HgAg7Sc2Y2 in P1
functional: GAM
remark: doubtful: it includes the strain energy of another functional's geometry
enthalpy of mixing ΔH_mix from the C2/m end members YScAg4 and YScHg4: -7.977 meV/atom